First-principles data

[ωB97X-D3(BJ)] gaseous Rh(O)H2, name: dihydridooxorhodium: r(Rh-O) = 1.684 Å, distance between the central Rh atom and a coordinating H atom = 1.537 Å, angle between two Rh–H bonds = 91 deg, H–Rh–O interatomic angle = 109 deg
[ωB97X-D3(BJ)] gaseous Rh(acac)(C2H4)2, name: (acetylacetonato)bis(ethylene)rhodium: distance between the central Rh atom and a coordinating O atom = 2.048 Å, distance between the central Rh atom and a coordinating C atom = 2.106 Å, C2H4-Rh-C2H4 angle = 97 degrees, smallest C2H4-Rh-O angle = 86 degrees, largest C2H4-Rh-O angle = 177 degrees, angle between two Rh–O bonds = 91 deg
[ωB97X-D3(BJ)] product complex of the gas-phase ligand exchange Rh(hfac)(CO)2 + AlH3 → RhH(CO)2 + AlH2(hfac), singlet; hfac: hexafluoroacetylacetonate: interatomic distance R(Rh-O) for the bond cleaved during the reaction = 3.34 Å, Mayer bond order of the Rh–O bond broken in the reaction = 0.00, interatomic distance R(Al-H) for the bond cleaved during the reaction = 1.94 Å, Mayer bond order of the Al–H bond broken in the reaction = 0.31, Rh–H distance (bond formed in the reaction) = 1.64 Å, Rh-H MBO (bond formed on reaction) = 0.61
[PBE0-D3(BJ)] gaseous RhO2: center-to-ligand Rh-O distance = 1.66 Å, IAO charge on the central Rh = 1.10 e, Bader atomic charge at the Rh centre = 1.30 e
[ωB97X-D3(BJ)] gas-phase oxygen transfer Rh(acac)(CO) + N2O → RhO(acac)(CO) + N2, acac: acetylacetonate: d(Rh–O) of the new bond in the first product = 1.75 Å, first-product Mayer bond order for the newly created Rh–O bond = 1.55, partial atomic charge (Hirshfeld) on Rh in product 1 = 0.39 e
[PBE0-D3(BJ)] gaseous Rh(acac)(C4H6), C4H6: butadiene, acac: acetylacetonato: d(Rh-O), centre to ligand = 2.033 Å, r_min(Rh–C), centre to ligand = 2.066 Å, maximum centre–ligand Rh–C bond distance = 2.110 Å, intrinsic atomic orbital charge on the central Rh = 0.67 e, Bader partial charge on the Rh centre = 0.72 e
[ωB97X-D3(BJ)] transition state of the gas-phase protolysis Rh(acac)(cod) + N2H4 → Rh(NH2NH)(cod) + Hacac, singlet path; Hacac: acetylacetone (enol), acac: acetylacetonate, cod: 1,5-cyclooctadiene: distance between the Rh and O atoms of the bond being broken = 2.60 Å, Mayer bond order of the breaking Rh–O bond = 0.13, distance between the H and N atoms of the bond being broken = 1.40 Å, Mayer bond order of the breaking H–N bond = 0.30, Rh···N separation in the nascent bond = 2.01 Å, Mayer's bond order for the nascent rhodium-nitrogen bond = 0.96
[ωB97X-D3(BJ)] transition state of the gas-phase silylation Rh(C2H4)2(acac) + Si2H6 → Rh(C2H4)2(SiH3) + SiH3OC(CH3)(CHC(CH3)(O)), singlet path, step 2 of 2; acac: acetylacetonate: interatomic distance R(Rh-O) for the bond cleaved during the reaction = 2.21 Å, Mayer bond order of the Rh–O bond broken in the reaction = 0.40, d(Si–Si) of the breaking bond = 3.03 Å, Si–Si Mayer bond order (breaking bond) = 0.10, Rh–Si distance (bond formed in the reaction) = 2.27 Å, Rh-Si MBO (bond formed on reaction) = 0.96
[ωB97X-D3(BJ)] gas-phase silylation Rh(hfac)(CO)2 + Si2H6 → Rh(SiH3)(CO)2 + SiH3OC(CF3)(CHC(CF3)(O)), hfac: hexafluoroacetylacetonate: r(Rh–O) of the reacting bond in the first reactant = 2.05 Å, BO_Mayer(Rh–O) of the reacting bond in reactant 1 = 0.74, Hirshfeld charge q_Rh in reactant 1 = 0.25 e, bond length r(Si–Si) for the reacting bond of reactant 2 = 2.33 Å, bond order (Mayer) of the second reactant's Si-Si bond involved in the reaction = 0.95, reaction-site Si charge in the second reactant from Hirshfeld population analysis = 0.2 e
[ωB97X-D3(BJ)] gas-phase protolysis Rh(acac)(cod) + HI → Rh(cod)I + Hacac, Hacac: acetylacetone (enol), acac: acetylacetonate, cod: 1,5-cyclooctadiene: r(Rh–O) of the reacting bond in the first reactant = 2.05 Å, BO_Mayer(Rh–O) of the reacting bond in reactant 1 = 0.70, Hirshfeld charge q_Rh in reactant 1 = 0.34 e, bond distance d(H–I) (reactant 2, reacting bond) = 1.61 Å, Mayer bond order (MBO) of the reactive H–I bond in the second reactant = 0.99
[ωB97X-D3(BJ)] gaseous RhO, name: rhodium monoxide: r(Rh-O) = 1.696 Å
[ωB97X-D3(BJ)] gas-phase silylation Rh(acac)3 + SiH4 → Rh(SiH3)(acac)2 + Hacac, Hacac: acetylacetone (enol), acac: acetylacetonate: r(Rh–O) of the reacting bond in the first reactant = 2.00 Å, BO_Mayer(Rh–O) of the reacting bond in reactant 1 = 1.11, Hirshfeld charge q_Rh in reactant 1 = 0.56 e, bond distance d(H–Si) (reactant 2, reacting bond) = 1.48 Å, Mayer bond order (MBO) of the reactive H–Si bond in the second reactant = 0.96
[ωB97X-D3(BJ)] the gas-phase protolysis Rh(CH2CHCH2)3 + HCOOH → Rh(CH2CHCH2)2(HCOO) + CH3CHCH2: d(Rh–O) of the new bond in the first product = 2.21 Å, first-product Mayer bond order for the newly created Rh–O bond = 0.77, partial atomic charge (Hirshfeld) on Rh in product 1 = 0.44 e, distance between the newly bonded H and C atoms in the second product = 1.10 Å, second-product Mayer bond order for the newly created H–C bond = 0.96
[ωB97X-D3(BJ)] intermediate of the gas-phase ligand exchange Rh(acac)(cod) + AlH3 → RhH(cod) + AlH2(acac), singlet, with both the old and the new bonds; acac: acetylacetonate, cod: 1,5-cyclooctadiene: interatomic distance R(Rh-O) for the bond cleaved during the reaction = 2.08 Å, Mayer bond order of the Rh–O bond broken in the reaction = 0.26, interatomic distance R(Al-H) for the bond cleaved during the reaction = 1.78 Å, Mayer bond order of the Al–H bond broken in the reaction = 0.44, Rh–H distance (bond formed in the reaction) = 1.65 Å, Rh-H MBO (bond formed on reaction) = 0.53
[ωB97X-D3(BJ)] intermediate of the gas-phase silylation Rh(C2H4)2(acac) + Si2H6 → Rh(C2H4)2(SiH3) + SiH3OC(CH3)(CHC(CH3)(O)), singlet, whose only reacting bonds are the old Rh-O and the new Rh-Si; acac: acetylacetonate: interatomic distance R(Rh-O) for the bond cleaved during the reaction = 2.05 Å, Mayer bond order of the Rh–O bond broken in the reaction = 0.82, d(Si–Si) of the breaking bond = 2.95 Å, Si–Si Mayer bond order (breaking bond) = 0.15, Rh–Si distance (bond formed in the reaction) = 2.32 Å, Rh-Si MBO (bond formed on reaction) = 0.91
[ωB97X-D3(BJ)] gaseous Rh(acac)(CO)⁺, doublet, cation of: (acetylacetonato)(carbonyl)rhodium: distance between the central Rh atom and a coordinating O atom = 1.936 Å, distance between the central Rh atom and a coordinating C atom = 1.994 Å, smallest ∠(C–Rh–O) = 88 deg, widest angle at rhodium between Rh–C and Rh–O bonds = 177 deg, angle between two Rh–O bonds = 95 deg
[ωB97X-D3(BJ)] gaseous RhOI2⁺, triplet, rearranged, cation of: diiodooxorhodium: r(Rh-O) = 1.663 Å, shortest Rh–I interatomic distance = 2.651 Å
[ωB97X-D3(BJ)] gaseous RhOCl, name: chlorooxorhodium: r(Rh-O) = 1.649 Å, r(Rh-Cl) = 2.216 Å, Cl–Rh–O interatomic angle = 132 deg
[ωB97X-D3(BJ)] transition state of the gas-phase silylation Rh(acac)(cod) + SiH4 → Rh(SiH3)(cod) + Hacac, singlet path, step 1 of 2; Hacac: acetylacetone (enol), acac: acetylacetonate, cod: 1,5-cyclooctadiene: interatomic distance R(Rh-O) for the bond cleaved during the reaction = 2.04 Å, Mayer bond order of the Rh–O bond broken in the reaction = 0.70, interatomic distance R(H-Si) for the bond cleaved during the reaction = 1.58 Å, Mayer bond order of the H–Si bond broken in the reaction = 0.66, Rh–Si distance (bond formed in the reaction) = 2.55 Å, Rh-Si MBO (bond formed on reaction) = 0.45
[ωB97X-D3(BJ)] gas-phase ligand exchange Rh(acac)(cod) + Al(CH3)3 → Rh(CH3)(cod) + Al(acac)(CH3)2, acac: acetylacetonate, cod: 1,5-cyclooctadiene: r(Rh–O) of the reacting bond in the first reactant = 2.05 Å, BO_Mayer(Rh–O) of the reacting bond in reactant 1 = 0.70, Hirshfeld charge q_Rh in reactant 1 = 0.34 e, bond distance d(Al–C) (reactant 2, reacting bond) = 1.96 Å, Mayer bond order (MBO) of the reactive Al–C bond in the second reactant = 1.05, Hirshfeld charge on Al in the second reactant = 0.59 e
[ωB97X-D3(BJ)] gaseous Rh(hfac), name: (hexafluoroacetylacetonato)rhodium (remark: a ground state's spin is unsure): distance between the central Rh atom and a coordinating O atom = 2.112 Å, angle between two Rh–O bonds = 94 deg
[ωB97X-D3(BJ)] gaseous RhO⁻, triplet, anion of: rhodium monoxide: r(Rh-O) = 1.702 Å
[ωB97X-D3(BJ)] product complex of the gas-phase protolysis Rh(acac)(cod) + HCl → Rh(cod)Cl + Hacac, singlet; Hacac: acetylacetone (enol), acac: acetylacetonate, cod: 1,5-cyclooctadiene: interatomic distance R(Rh-O) for the bond cleaved during the reaction = 2.14 Å, Mayer bond order of the Rh–O bond broken in the reaction = 0.17, interatomic distance R(H-Cl) for the bond cleaved during the reaction = 4.18 Å, Mayer bond order of the H–Cl bond broken in the reaction = 0.00, Rh–Cl distance (bond formed in the reaction) = 2.34 Å, Rh-Cl MBO (bond formed on reaction) = 0.75
[ωB97X-D3(BJ)] reactant complex of the gas-phase protolysis Rh(acac)(cod) + HI → Rh(cod)I + Hacac, singlet; Hacac: acetylacetone (enol), acac: acetylacetonate, cod: 1,5-cyclooctadiene: interatomic distance R(Rh-O) for the bond cleaved during the reaction = 2.04 Å, Mayer bond order of the Rh–O bond broken in the reaction = 0.81, interatomic distance R(H-I) for the bond cleaved during the reaction = 1.68 Å, Mayer bond order of the H–I bond broken in the reaction = 0.81, Rh–I distance (bond formed in the reaction) = 3.60 Å, Rh-I MBO (bond formed on reaction) = 0.16